DFT results

crystal	space group	theory	remark	energy of mixing ΔE_mix (reference states: CrIr3 and CrCo3, both in space group Pm-3m) [meV atom⁻¹]
CrCoIr2	P4/mmm, tetragonal	MACE-MPA-0 (machine-learned potential)	doubtful: the cell and its end members may not have kept one structure	4.389